{"compound": "monoclinic Sn₆Ge₈Si₃C₃", "space_group": "Pm, No. 6", "method": "SevenNet-0 (machine-learned potential)", "enthalpy of formation [eV/atom]": 0.44}
{"compound": "Pt9GaSn2", "space_group": "P-3m1", "method": "r2SCAN meta-GGA", "remark": "doubtful: it includes the strain energy of another functional's geometry", "enthalpy of formation [eV/atom]": -0.43}